First-principles data

Mg2Cr2O7 (110) in C2/m, No. 12, film thickness 4.9 Å
functional: DFT-PBEsol
work function: 4.88 eV

NiSbO2 (010) in C2221, No. 20, film thickness 8.4 Å
functional: DFT-r2SCAN
remark: doubtful
work function: 4.19 eV

CaY2Te3 (11-20) in P-3m1, No. 164, film thickness 10.9 Å
functional: DFT-HSE06
work function: 2.74 eV

Fe2Ga3 in P-3m1, (0001) surface, 14.6 Å film
functional: HSEsol
work function: 4.76 eV

SrRhZn, thin (100)-oriented layer, around 9 Å in thickness, indices relative to the ordered structure's axes, outermost Rh exchanged for Co
functional: rVV10
work function: 3.33 eV

La4PdZn in P4/mcc, (101) surface, 4.7 Å film
functional: WC
work function: 2.08 eV

NbTi2C3 (10-10) in P-3m1, No. 164, film thickness 13.3 Å
functional: DFT-r2SCAN
work function: 4.04 eV

Ba2SrMg (110) in P4/mmm, No. 123, film thickness 15.3 Å
functional: MS0
remark: doubtful: the differences between the cells may be largely numerical noise or rounding
work function: 2.48 eV

Li3CeSb2 (10-10) in P-3m1, No. 164, film thickness 3.9 Å
functional: DFT-PBEsol
work function: 3.21 eV

La2NiGa10 (101) in I4/mmm, No. 139, film thickness 12.7 Å
functional: vdW-DF3-opt1
work function: 4.25 eV

Hf2Mn3Ga (10-10) in P63/mmc, No. 194, film thickness 12.7 Å
functional: DFT-PBEsol
work function: 4.08 eV

Zr3Rh2AuAl3 in P-62m, (10-10) surface, 18.8 Å film
functional: DFT-PBEsol
work function: 3.97 eV

Sc4Rh5In in P4/mmm, (110) surface, 4.5 Å film
functional: DFT-HSE06
work function: 4.18 eV

TaCrB4 in P6/mmm, (11-20) surface, 6.1 Å film
functional: DFT-r2SCAN
remark: doubtful
work function: 5.06 eV

AmOCl in P4/nmm, (100) surface, 9.9 Å film
functional: DFT-PBEsol
remark: doubtful
work function: 4.03 eV

RhPtPd4, thin (001)-oriented layer, around 13 Å in thickness, indices relative to the ordered structure's axes, outermost Pd exchanged for Ag
functional: DFT-HSE06
remark: doubtful
work function: 4.51 eV

HfAu5 in Cmmm, (010) surface, 18.1 Å film
functional: DFT-r2SCAN
work function: 4.92 eV

MgPd6Ga8 (10-11) in R-3, No. 148, film thickness 11.8 Å
functional: MS-PBEl
work function: 4.38 eV

NbRh in P21/m, (010) surface, 9.1 Å film
functional: DFT-PBEsol
work function: 4.57 eV

ZrVSb, thin (100)-oriented layer, around 8 Å in thickness, indices relative to the ordered structure's axes, outermost Sb exchanged for As
functional: DFT-PBEsol
work function: 4.13 eV

TaWMo2C4 (11-20) in P3m1, No. 156, film thickness 7.3 Å
functional: vdW-DF3-opt2
work function: 4.64 eV

YbB6 (110) in Pm-3m, No. 221, film thickness 11.6 Å
functional: DFT-PBEsol
work function: 5.21 eV
expt.: YbB6 (Pm-3m): work function = 3.13 eV (thermionic emission)

ScRhAu2 (100) in I-4m2, No. 119, film thickness 4.0 Å
functional: DFT-PBEsol
work function: 4.31 eV

GeC (11-20) in P-6m2, No. 187, film thickness 4.8 Å
functional: SG4
work function: 4.60 eV

V5Mo7 (100) in C2/m, No. 12, film thickness 19.4 Å
functional: AM05
work function: 4.18 eV

Ti3Ir2NiInAl2 in Amm2, (010) surface, 12.5 Å film
functional: DFT-HSE06
work function: 4.31 eV

BaRh2GeP, thin (100)-oriented layer, about 8 Å thick, with cobalt in place of the outermost rhodium
functional: DFT-HSE06
work function: 3.67 eV

VCr2 (001) in I4/mmm, No. 139, film thickness 12.9 Å
functional: DFT (LDA)
work function: 4.00 eV

PaCl4 (001) in I41/amd, No. 141, film thickness 9.4 Å
functional: DFT-PBEsol
remark: doubtful
work function: 4.50 eV

TiCoGe, thin (10-10)-oriented layer, slab thickness of about 10 Å, surface indexed in the ordered cell
functional: SOGGA
work function: 4.74 eV

YCuSi (11-20) in P-6m2, No. 187, film thickness 8.1 Å
functional: DFT-PBEsol
work function: 3.77 eV

BaAg2GaSn (100) in P4/nmm, No. 129, film thickness 7.1 Å
functional: DFT-r2SCAN
work function: 3.47 eV